DFT results

compound, symmetry, case, functional, remark, result
BaNiF₆ (barium hexafluoronickelate(IV)), R-3m, -, LDA, -, hole mass (harmonic mean over directions) 4.517 m_e
Zr₂N₂O, I4/mmm, +2% biaxial strain parallel to (100), HSE06, doubtful, hole mass (harmonic mean over directions) 0.744 m_e
K2CaCd2Te4, C2/m, -, PBEsol, -, hole mass (harmonic mean over directions) 0.511 m_e
SnWO5, C2, +2% uniaxial strain along [010], r2SCAN, -, "hole mass (harmonic mean over directions) 3.135 m_e; energy relative to the unstrained cell 2.002 meV/atom; uniaxial stress, positive in tension 2.952 GPa"